Computed values

With OFR2, we obtain for a (110) slab of Ag1 Pd8 in I4/mmm, No. 139 (film thickness 11.7 Å) (remark: doubtful: it includes the strain energy of another functional's geometry) a surface energy of 1.8 J/m2. Calculations on neutral arsenic on the palladium site (As_Pd) in As2 La2 Pd1 in P6₃/mmc, No. 194 (calculated in a cell of 30 atoms) with DFT (PBEsol) yield a N(E) within ~0.4 eV of E_F of 0.317 states/eV per atom. Calculations on Ta2WN3 in P-6m2 with DFT (PBEsol) yield a N(E) within ~0.4 eV of E_F of 0.330 states/eV per atom. Calculations on MgCd3Hf4Pt6 in Pm with PET-MAD-S 1.6 (machine-learned potential) yield a bulk modulus B of 135 GPa. With r2SCAN meta-GGA, we obtain for Ta4CuGa in P4/mcc a N(E) within ~0.4 eV of E_F of 0.687 states/eV per atom. Calculations on a (100) slab of Pb3 Se1 Sn2 Te4 in Imm2, No. 44 (film thickness 8.9 Å) with TM yield an E_vac − E_CBM of 3.9 eV. With HSE06 hybrid DFT, we obtain for a (100) slab of Hg1 Te5 Zn4 in I4̄m2, No. 119 (film thickness 6.5 Å) a calculated VBM–CBM gap of 2.1 eV. With MACE-MPA-0 (machine-learned potential), we obtain for Nb1 Ni2 Pt6 in C2/m, No. 12 a bulk modulus B of 242 GPa. Calculations on NiZrGeAs in P4/nmm with MACE-MPA-0 (machine-learned potential) yield a shear modulus (VRH average) of 80.14 GPa, an E_VRH of 201.5 GPa, a C11 of 238.0 GPa, a C12 of 99.03 GPa, a C13 of 101.8 GPa and a C33 of 176.1 GPa. Calculations on a (001)-oriented film of La1 Sn1 (approximately 13 Å thick, with Sr on the outermost La sites) with DFT (PBEsol) yield a WF of 3.1 eV. Calculations on the (100) surface of Ga3Al2N2P3 in I-4m2 (7.2 Å film) with r2SCAN+D3(BJ) yield an E_vac − E_CBM of 4.1 eV. With optPBE-vdW, we obtain for a (100) slab of Ca1 F6 Mn1 in C2/m, No. 12 (film thickness 11.7 Å) a net spin moment of 0.4 μ_B/atom. With mBEEF, we obtain for a neutral missing tungsten atom (V_W) in F6 Sc1 W1 in Fm3̄m, No. 225 (relative to the pure elements, supercell of 32 atoms) (remark: doubtful: it includes the strain energy of another functional's geometry) a formation enthalpy of -1.8 eV. Calculations on neutral niobium on the molybdenum site (Nb_Mo) (site 2 of 5) in Mo14 Nb1 W1 in P4/mmm, No. 123 (calculated in a cell of 32 atoms) with MS1 yield a N(E) within ~0.4 eV of E_F of 0.524 states/eV per atom. With N12, we obtain for Al3 Cr1 La2 in P6₃/mmc, No. 194 a net spin moment of 0.4 μ_B/atom. With TPSS, we obtain for β-Sr₂SiO₄ in P2₁/c, No. 14 (remark: doubtful: it includes the strain energy of another functional's geometry) a heat of formation of -3.1 eV/atom. When it is measured, the formation enthalpy is -2329 kJ/mol (monoclinic). With r2SCAN meta-GGA, we obtain for a neutral missing selenium atom (V_Se) (site 3 of 5) in Mg1 Se5 Te2 Zn6 in R3m, No. 160 (calculated in a cell of 42 atoms) an average nearest-neighbor outward relaxation at the defect site of -0.272 Å and a largest atomic shift in the host crystal of 0.662 Å. With HSE06 hybrid DFT, we obtain for an arsenic dopant on a phosphorus site (As_P) (site 2 of 4) in Ga5 P4 Sb1 in R3m, No. 160 (site fraction 1/16) a calculated widest band gap in the vicinity of the Fermi level of 0.657 eV and a calculated gap between the highest occupied and lowest unoccupied levels of 0.657 eV. With r2SCAN+SOC, we obtain for a lead dopant on an aluminum site (Pb_Al) in Al4 Hf1 Ti1 in F4̄3m, No. 216 (site fraction 1/32) a N(E) within ~0.4 eV of E_F of 0.420 states/eV per atom. Calculations on Fe1 In1 O6 Zn3 in R3m, No. 160 with DFT (PBEsol) (remark: not the ground state) yield a N(E) within ~0.4 eV of E_F of 0.255 states/eV per atom, a spin polarisation near the Fermi level of -67.07 % and a maximum site-projected spin moment of 2.328 μ_B. With r2SCAN meta-GGA, we obtain for Ba4 In2 Zn1 in I4/mmm, No. 139 a lattice parameter a of 8.483 Å and a c-axis lattice parameter of 8.241 Å. Calculations on PtNiSi in P4/nmm with r2SCAN meta-GGA yield a lattice parameter a of 3.555 Å and a c-axis lattice parameter of 5.999 Å. Calculations on neutral interstitial nitrogen (Nᵢ) in Mo1 Si1 Ti1 in Pnma, No. 62 (relative to the pure elements, supercell of 24 atoms) with SevenNet-0 (machine-learned potential) yield a formation enthalpy of -0.8 eV. Calculations on a (110)-oriented film of Au4 Mn1 Y1 (approximately 8 Å thick, with Ag on the outermost Au sites) with r2SCAN meta-GGA yield a N(E) within ~0.2 eV of E_F of 0.494 states/eV per atom and a maximum site-projected spin moment of 4.424 μ_B.